* CHCNH adsorbed on Al/Cu-terminated η2-CuAl(001) (axes b < c < a): rev-vdW-DF2 Bader charge on the adsorbate (net) -0.90 e, work function change upon adsorption at one adsorbate per 1.23 nm² -0.27 eV, largest harmonic frequency of the adsorbed species 3345 cm⁻¹
* adsorbed NH3 on Ir(211) with preadsorbed NH at 9.1 per nm², lateral cell area: 1.09 nm²: rev-vdW-DF2 Bader charge on the adsorbate (net) 0.21 e, work-function difference between the surface with and without the adsorbate -0.08 eV, largest harmonic frequency of the adsorbed species 3428 cm⁻¹
* Rh(cyclo[CCHCHCHCH]) adsorbed on Al/Rh-terminated RhAl(110) precovered with 2.0 Al(CH3) per nm², lateral cell area: 1.01 nm²: rev-vdW-DF2 (remark: an adsorbed state may be short-lived) Bader charge on the adsorbate (net) -1.88 e, work-function difference between the surface with and without the adsorbate -0.19 eV, largest harmonic frequency of the adsorbed species 3152 cm⁻¹
* AlH3(N(CH3)3) adsorbed on Ru(0001) precovered with 5.9 Cl per nm², lateral cell area: 1.02 nm²: rev-vdW-DF2 Bader charge on the adsorbate (net) 0.88 e, work-function difference between the surface with and without the adsorbate -1.59 eV, largest harmonic frequency of the adsorbed species 3055 cm⁻¹